DFT results

With r²SCAN, we obtain for SrGaP (#62) a density of 4.29 g/cm³, an energy above competing phases of 13 meV/atom, a cohesive energy of 3.62 eV/atom and a states at Fermi level of 0.03 per eV per atom.
Calculations on HgGaSbTe (#160) with r²SCAN yield a density of 6.76 g/cm³, an energy above competing phases of 12 meV/atom and a cohesive energy of 2.24 eV/atom.